Simulation summary

Within SCAN, PbAl2ZrO6 (P4/mmm) is found to have a calculated smallest direct gap of 3.065 eV.